Calculated properties

| crystal | symmetry | theory | result | experimental value |
|---|---|---|---|---|
| orthorhombic Ba$_{2}$S$_{3}$Sr | Immm, orthorhombic | r2SCAN+rVV10 | elastic constant (C11) 84.5 GPa; elastic constant (C12) 17.2 GPa; elastic constant (C13) 43.4 GPa; elastic constant (C22) 110 GPa; elastic constant (C23) 17.7 GPa; elastic constant (C33) 86.1 GPa | - |
| monoclinic C$_{8}$H$_{4}$BrN$_{2}$OTl | P2$_{1}$/c, monoclinic | hybrid DFT (HSE06) | calculated band gap 3.02 eV | - |
| orthorhombic Ga$_{6}$Mg$_{5}$Sc | Immm, orthorhombic | DFT (r2SCAN) | formation energy -0.23 eV per atom | - |
| tetragonal CoCrCuO$_{4}$ | P4$_{1}$22, tetragonal | r2SCAN+U | shear modulus 79.9 GPa; Young's modulus 211 GPa; Poisson ratio 0.32; density 5.86 g/cm³; hydrostatic bulk modulus 185 GPa; universal anisotropy index 0.44 | - |
| orthorhombic CoTh | Cmcm, orthorhombic | DFT (r2SCAN) | absorption of a small sphere in water (400 to 700 nm) 11 μm²/μm³; absorption of a small sphere in water (700 to 1350 nm) 3.6 μm²/μm³ | - |
| MgMn2Si4O12 | C2 | hybrid DFT (HSE06) | calculated least direct gap 3.31 eV | - |
| SrPtP2 | Cmcm | DFT (r2SCAN) | interband ε2 (3 eV) 10; interband ε2 (5 eV) 7.8 | - |
| orthorhombic Ca$_{2}$GeZn$_{3}$ | Fmmm, orthorhombic | DFT (r2SCAN) | mean Bader charge (Ca) 1.37 e; mean Bader charge (Zn) -0.50 e; mean Bader charge (Ge) -1.23 e | - |
| GdLu7O12 | I212121 | DFT (r2SCAN) | other spins edge below the valence band top 0.06 eV; other spins edge above the conduction band bottom 0.03 eV | - |
| monoclinic KH$_{4}$C$_{2}$PO$_{6}$ | P2$_{1}$, monoclinic | DFT (r2SCAN) | hole mass (at 2° from the normal to the ab plane) 8.9 m_e; hole mass (at 2° from a) 27 m_e; hole mass (along b) 28 m_e | - |
| monoclinic C$_{9}$H$_{11}$N$_{3}$O$_{2}$S | Cc, monoclinic | r2SCAN + SOC | valence spin splitting 5 meV; conduction spin splitting 0.00 meV | - |
| tetragonal LiMn$_{4}$N$_{4}$ | I4/m, tetragonal | hybrid DFT (HSE06) | calculated band gap 0.00 eV | - |
| tetragonal Cu$_{2}$F$_{8}$LiLu | I422, tetragonal | DFT (r2SCAN) | nearest neighbours (Cu–F) 1.89 Å; nearest neighbours (Lu–F) 2.23 Å; nearest neighbours (Li–F) 2.28 Å | - |
| ReGaGe | I4mm | r2SCAN shifted to the HSE06 gap | refractive index at long wavelengths 4.55; electronic permittivity 20.7; refractive index at 589 nm 5.08; birefringence at long wavelengths 0.254; birefringence at 589 nm 0.981; onset of direct absorption at 1 per μm 0.92 eV | - |
| Ni9Al2Sn | P4/mmm | DFT (r2SCAN) | states at Fermi level with spin-orbit coupling 0.59 per eV per atom | - |
| CuBr-IV | P4/nmm | r2SCAN+rVV10 | energy above hull 50 meV/atom; cohesive energy 3.11 eV/atom; density 5.58 g/cm³ | CuBr (F-43m): cohesive energy 2.9 eV per atom; CuBr (γ, F-43m): density 5.26 g/cm³ (X-ray density) |